formula & symmetry & system & functional & remark & result & measured \\
\hline
cubic BaVO$_{3}$ & - & - & PBE & doubtful & magnetization M 0.05 μB/atom & - \\
epsilon-TiH$_{2}$ & - & biaxial ε$_{∥}$ = -0.5%, (110) plane & PET-OMat-S (machine-learned potential) & without LO-TO splitting & highest optical phonon frequency at Γ 1319 cm-1 & - \\
tetragonal InNa$_{2}$AgO$_{2}$ & I4mm & - & MACE-MPA-0+D3(BJ) (machine-learned potential) & without LO-TO splitting & highest optical phonon frequency at Γ 495 cm-1 & - \\
hexagonal La2O3 & P-3m1 & - & HSE06@PBE & - & theoretical minimum direct energy gap 5.763 eV & La2O3 (C-form, Ia-3): optical gap 5.6 eV (film, onset of strong absorption, UV absorption edge) \\